DFT results

With GGA-PBEsol, we obtain for InCu in #194 (uniaxially strained by -3% along [1-100]) a near-Fermi-level density of states (DOS, window half-width ≈ 0.2 eV) of 0.427 states/eV per atom, an average Fermi velocity of 10.26 10⁵ m/s, a strain energy of 2.428 meV/atom and a uniaxial stress (+ tensile, − compressive) of -1.221 GPa. Calculations on CoPt7Ge2 in Cm with HSE (remark: doubtful) yield a near-Fermi-level density of states (DOS, window half-width ≈ 0.2 eV) of 0.317 states/eV per atom. With HISS, we obtain for Pt2ScYMg in #119 a near-Fermi-level density of states (DOS, window half-width ≈ 0.2 eV) of 0.495 states/eV per atom. With r²SCAN, we obtain for ScNiZn4 in P-6m2 (on the lattice of YNiZn4) a near-Fermi-level density of states (DOS, window half-width ≈ 0.2 eV) of 0.542 states/eV per atom, a polarization-averaged intraband plasma energy of 4.464 eV, an ab-plane unscreened plasma frequency of 4.020 eV, an intraband plasma frequency ω_p (E ∥ c) of 5.239 eV, a direction-averaged ρλ of 12.48 10⁻¹⁶ Ω m² and a basal-plane ρλ of 14.26 10⁻¹⁶ Ω m². Calculations on Cr2CP2 in R-3m with vdW-DF-cx yield a near-Fermi-level density of states (DOS, window half-width ≈ 0.2 eV) of 0.833 states/eV per atom. With GGA-PBEsol, we obtain for CuAgLa2Si2 in #187 a near-Fermi-level density of states (DOS, window half-width ≈ 0.2 eV) of 0.470 states/eV per atom, a Hill-averaged shear modulus G_H of 45.35 GPa, an E_Hill of 115.8 GPa, an elastic constant C11 of 167.1 GPa, an elastic constant C12 of 56.95 GPa and an elastic constant C13 of 63.06 GPa. Calculations on NiCu3La6 in #38 (uniaxially strained by -0.5% along [010]) with GGA-PBEsol yield a near-Fermi-level density of states (DOS, window half-width ≈ 0.2 eV) of 1.087 states/eV per atom, a strain energy of 0.110 meV/atom and a uniaxial stress (+ tensile, − compressive) of -0.270 GPa. With GGA-PBEsol, we obtain for Au2LaSrP2 in #164 a near-Fermi-level density of states (DOS, window half-width ≈ 0.2 eV) of 0.371 states/eV per atom, a Hill-averaged shear modulus G_H of 45.25 GPa, an E_Hill of 115.5 GPa, an elastic constant C11 of 178.7 GPa, an elastic constant C12 of 73.83 GPa and an elastic constant C13 of 47.56 GPa. Calculations on CoRh2Ni in I-4m2 with AM05 yield a near-Fermi-level density of states (DOS, window half-width ≈ 0.2 eV) of 1.830 states/eV per atom, an average Fermi velocity of 2.258 10⁵ m/s, a spin polarization ratio near the Fermi energy of -9.00 % and a highest spin magnetic moment among all atomic sites of 1.635 Bohr magnetons. Calculations on WAs2 in C2/m with SCAN yield a near-Fermi-level density of states (DOS, window half-width ≈ 0.2 eV) of 0.337 states/eV per atom. With GGA-PBEsol, we obtain for Zn4Pt2Ba in #139 a near-Fermi-level density of states (DOS, window half-width ≈ 0.2 eV) of 0.390 states/eV per atom, a Hill-averaged shear modulus G_H of 42.79 GPa, an E_Hill of 113.9 GPa, an elastic constant C11 of 172.7 GPa, an elastic constant C12 of 100.7 GPa and an elastic constant C13 of 51.11 GPa. Calculations on BaZn4La in F-43m with LAK yield a near-Fermi-level density of states (DOS, window half-width ≈ 0.2 eV) of 0.758 states/eV per atom.